Calculated properties

r²SCAN predicts that DyZn2 (Imma) has a width of the hyperbolic region of 0.00 eV and an average interband ε₂ between 800 and 2500 nm of 38.
r²SCAN gives Mg2Zr3Rh3 (P63/mcm) an atomic volume of 18.1 Å³/atom.